DFT results

orthorhombic Al3Sb2As (Cmcm, No. 63)
functional: HSE06 hybrid DFT
remark: doubtful: it includes the strain energy of another functional's geometry
energy relative to the composition-weighted average of AlAs and AlSb in their P63/mmc forms: 11.72 meV per atom